Computed values

Mn3Fe5 (Cmmm); r²SCAN; mean atomic volume 12.3 A^3/atom